DFT results

| compound | symmetry | case | functional | ionization potential [eV] |
|---|---|---|---|---|
| (010) Cl3 Cs1 Ga1 surface | P-1 | 19.9 Å thick layer | HISS+SOC | 6.94 |
| (111) thallium hexachloroplatinate surface | Fm-3m | 5.6 Å thick layer | HSE12s | 7.74 |
| Ca2TeCl2 | P-3m1 | (11-20) surface, 9.0 Å film | HSE03 | 5.13 |
| Ba2YNbO6 | Fm-3m | (110) surface, 11.9 Å film | r2SCAN meta-GGA | 5.42 |